| Crystal | Symmetry | Case | Theory | Remark | Result |
|---|---|---|---|---|---|
| RbFeSiO4 | Pna21 | - | r2SCAN+U | - | computed least direct gap 3.51 eV |
| Fe6SiB | P21/m | u: 6.3, double counting: fixed, bands: r2scan, kelvin: 600 | r2SCAN+DMFT at 600 K with U = 6.3 eV and a fixed double counting, paramagnetic | - | paramagnet's gap by DMFT 0.0 eV; paramagnet's largest lasting local moment along one axis by DMFT 1.57 μB; largest instantaneous local moment along one axis by DMFT 2.24 μB |
| Ni2Y2S5 | P42/m | - | r2SCAN+rVV10 | - | volume 19.1 Å³/atom |
| Y4Zr4O5N4I6 | Immm | - | r2SCAN+rVV10 | - | density 5.19 g/cm³; energy above competing phases 32 meV/atom; cohesive energy 6.16 eV/atom |
| FeCuO3 | P63/mmc | - | r2SCAN+U | - | formation energy -0.99 eV/atom |
| CaBaB4C4(100) slab | P2/c | - | DFT-r2SCAN | - | work function 2.37 eV |
| CuWO3 | P4mm | - | DFT-r2SCAN | - | formation energy -1.80 eV/atom |
| Ti4Ta7Mn | P4/mmm | - | DFT-PBEsol | - | formation energy 0.07 eV/atom |
| GaPtSbS6 | P21/m | no spin | r2SCAN+rVV10 | - | volume 20.6 Å³/atom |
| Fe2RbF6 | Pnma | - | r2SCAN+U | - | computed least direct gap 0.89 eV |
| AgCaSe2 | P21/c | - | DFT-r2SCAN | - | computed band gap 0.30 eV |
| RuCo3La4 | R-3m | - | DFT-r2SCAN | - | bulk modulus 40 GPa |
| Mo5Os3Na3O24 | R3 | - | r2SCAN+U | the magnetic order is undecided | largest atomic moment 0.75 μB; magnetisation 0.03 T; size of the spin polarisation at Fermi level 9 %; lead of parallel spins over the best other order -39 meV per magnetic atom |
| TaTi2S5 | P-1 | - | r2SCAN+rVV10 | - | formation energy -1.47 eV/atom |
| Ti3Al2O5 | C2/m | - | r2SCAN+U | - | volume 10.6 Å³/atom |
| AlFe3Ti2 | P63/mmc | - | DFT-r2SCAN | - | net magnetic moment 0.59 μB/atom |
| MoP2O6 | P21/m | - | DFT-r2SCAN | - | largest atomic moment 0.83 μB; magnetisation 0.00 T; lead of parallel spins over the best other order -159 meV per magnetic atom |
| Fe4Ge3Si(10-11) slab | R3 | - | DFT-r2SCAN | - | surface energy 1.28 J/m2 |
| Mn2Li6ON2S | Pc | - | DFT-r2SCAN | - | density 2.72 g/cm³; energy above competing phases 74 meV/atom; cohesive energy 3.71 eV/atom |
| Si2O3NH | I-42d | - | DFT-HSE06 | - | computed least direct gap 6.03 eV |
| MoBa2N2 | P-6 | - | DFT-r2SCAN | - | computed least direct gap 0.34 eV |
| CuRh2Mo | I4/mmm | - | DFT-r2SCAN | - | formation energy -0.14 eV/atom |
| NaTaN2 | R-3m | - | DFT-r2SCAN | - | density 8.10 g/cm³; energy above competing phases -166 meV/atom; cohesive energy 5.77 eV/atom |
| S4O4 | Immm | - | r2SCAN+rVV10 | - | density 2.10 g/cm³; energy above competing phases 204 meV/atom; cohesive energy 3.56 eV/atom |